{"formula": "gas-phase bond cleavage in RuCl2(NH2)⁻ yielding RuCl(NH2) + Cl⁻", "xc": "ωB97M-V//ωB97X-D3(BJ)", "remark": "not checked against measurements", "D(0 K) [eV]": 2.15}